Computed values

Q: What does diffusion Monte Carlo on cohesion (with LDA's fixed nodes, against r2SCAN) give for AlSiCN (No. 156)?
A: The diffusion Monte Carlo correction to the cohesive energy is 0.01 eV per atom.